First-principles data

## Sr2Ru2O7 [Fd-3m], neutral O vacancy defect
r²SCAN results
net moment change per monovacancy (ΔM_vac): -1.44 μ_B

## LiCu2AsS4 [I-42m]
HSE06 results
theoretical E_gap: 1.95 eV

## SnGe15Si8 [P-42m]
r²SCAN results
enthalpy of formation: 0.03 eV atom⁻¹

## C4H4O4N4 [Pna2_1]
r2SCAN+rVV10 results
bulk modulus K: 15 GPa

## Cs2SiTe3 [C2/m]
r2SCAN+rVV10 results
net spin moment: 0.00 μ_B/atom

## Mg2PtTi2O8 [C2/m]
HSE06 results
theoretical E_gap: 3.66 eV

## NaPd2GaSe4 [Pmmn], elements: metals
HSE06 results
lowest energy change on exchanging the positions of two dissimilar atoms: 1.56 eV

## LuHfTaN4 [Pnma]
r²SCAN results
enthalpy of formation: -1.72 eV atom⁻¹

## Cs8Rb2AgCu4Nb4AsTe20 [C2]
r2SCAN+rVV10 results
mean atomic volume: 38.4 Å³ per atom

## Ag3BiRu2(SO4)6 [C2]
r2SCAN+U results
enthalpy of formation: -1.29 eV atom⁻¹

## potassium trimolybdate [Pnma], neutral O vacancy defect, O-rich growth conditions
r²SCAN results
formation energy: 3.61 eV

## Ba4As2Te [I-42d]
r²SCAN results
bulk modulus K: 30 GPa